| Crystal | Space group | Theory | Result |
|---|---|---|---|
| trigonal CsLiUBr₆ | P-31c, #163 | r2SCAN+U | valence-band effective DOS at 300 K 9.4e+20 cm⁻³; energy separation to the next valence band of the same spin 0.00 eV; energy spacing ΔE between the α- and β-spin valence-band tops 0.83 eV |
| tetragonal CrPd₆Ag | P4/mmm, #123 | DFT-r2SCAN | formation energy -0.1 eV atom⁻¹ |